r2SCAN meta-GGA predicts that LaGdAu (space group No. 62) has an atomic volume of 29 Å3/atom.

r2SCAN+rVV10 gives VTcI6 (space group Fdd2) an atomic volume of 36 Å3/atom.

r2SCAN meta-GGA predicts that Li3Ni4Zn5Ga4 (space group P-43m) has an atomic volume of 12 Å3/atom.

r2SCAN meta-GGA gives half-Heusler NbFeBi an atomic volume of 18 Å3/atom.